DFT results

- half-Heusler LiAlSi, (110) biaxial strain, ε = +2%: r2SCAN calculated smallest direct gap 1.681 eV
- zinc-blende GaP, (001) biaxial strain, ε = +0.75%: GW (G0W0@PBEsol) calculated energy gap 1.9 eV; vs lab value: unstrained GaP (zincblende, F-43m): band gap 2.3 eV (300 K)
- LiCd (Fd-3m, #227), lattice fixed to that of LiAl: PBEsol resistivity ρ at 300 K 6 μΩ cm
- rock-salt ZrC (Fm-3m, #225), 8 GPa: PBEsol elastic stiffness coefficient c44 159.6 GPa, Poisson's ratio (Voigt–Reuss–Hill average) 0.222, polycrystalline P-wave velocity 8.589 km s⁻¹, transverse wave speed c_T in a polycrystalline solid 5.136 km s⁻¹, Θ_D (elastic) 732.1 K; vs lab value: ZrC (Fm-3m) at ambient pressure: Poisson's ratio 0.2 (single crystal, 298 K), longitudinal speed of sound 8.24 km/s (298 K), Debye temperature 587 K (diffraction); ZrC (rock salt, Fm-3m) at ambient pressure: C44 159.3 GPa (single crystal)